Calculated properties

transition-state theory on rev-vdW-DF2//r2SCAN+rVV10 (no better than guessing on published processes) predicts that the initial uptake of bis(tert-butylimido)bis(dimethylamido)molybdenum after the inhibitor aniline (100 Pa; a layer with a one-molecule gap in each cell wherever it stays) on bare TiN(100) vs. a-SiO₂, σ(OH) = 4.1 nm⁻² (precursor partial pressure 10 Pa) (remark: this method missed its lab check on sticking probabilities; first steps on ideal surfaces, not a film's selectivity; one patch of a glass that a learned potential made; the slab has a lower form; this approach missed its lab check on selectivity; uptake on SiO2 may be too high; uptake on TiN(100) is rough) has a log10 of the uptake rate on TiN(100) over that on SiO2 (150 °C) of -27.9, a log10 of the uptake rate on TiN(100) over that on SiO2 (250 °C) of -23.9 and a log10 of the uptake rate on TiN(100) over that on SiO2 (350 °C) of -21.1.